(110) surface of silicon with every outermost atom terminated by a single hydrogen atom, etch step (*Si)(*SiH)SiF2 + HF(g) + HF(g) → (*SiH)SiF3 + *SiH + HF(g) (HF breaking the Si-Si back bond, with a second HF as the proton's relay; once the site has reacted with 1 HF), 1.25 nm² surface cell by HSE06-D3(BJ)//r2SCAN+rVV10 with a ωB97M-V cluster correction (remark: not checked against measurements) → co-adsorption energy of both molecules before reaction (negative if bound) -0.63 eV, reaction energy (from the separated reactants to the separated products) -2.03 eV, reaction energy (from the separated reactants to the adsorbed products, before desorption) -2.13 eV, desorption energy of the gaseous product 0.10 eV
α-quartz SiO2(0001) with 9.7 geminal silanols per nm², etch step (*O)2Si(OH)2 + HF(g) + NH3(g) → (*O)SiF(OH)2 + *OH + NH3(g) (HF breaking the Si-O back bond, with NH3 as the proton's relay), 1.44 nm² cell by rev-vdW-DF2//r2SCAN+rVV10 (remark: not checked against measurements) → co-adsorption energy of both molecules before reaction (negative if bound) -1.21 eV, reaction energy (from the separated reactants to the separated products) 0.59 eV, reaction energy (from the separated reactants to the separated products, at the best site found) -0.18 eV, reaction energy (from the separated reactants to the adsorbed products, before desorption) 0.03 eV
β-Si₃N₄(0001) with surface group densities of 6.0 nm⁻² for OH and 6.0 nm⁻² for NH, etch step (*N)2(*NH)SiF + HF(g) + HF(g) → (*N)2SiF2···*NH2 + HF(g) (HF adding across the Si-N back bond (to *NH), with a second HF as the proton's relay), 1.50 nm² surface cell by RPBE//r2SCAN+rVV10 (remark: not checked against measurements; the surface is metastable, as it has a lower form) → co-adsorption energy of both molecules before reaction (negative if bound) -0.51 eV, reaction energy (from the separated reactants to the separated products) 0.81 eV, reaction energy (from the separated reactants to the adsorbed products, before desorption) 0.45 eV, desorption energy of the gaseous product 0.36 eV